| Crystal | Space group | Method | Result |
|---|---|---|---|
| cubic VCrMnSi | #216 | DFT (r2SCAN) | colour CIELAB (L*) 78; colour CIELAB (a*) 0.00; colour CIELAB (b*) -3; colour CIELAB (C*) 3 |
| Sr3IrAg | C2/m | DFT (r2SCAN) | sizes of spin moments (with spin-orbit coupling, Ir) 0.23 μB; net spin moment (with spin-orbit coupling) 0.18 μB per formula unit |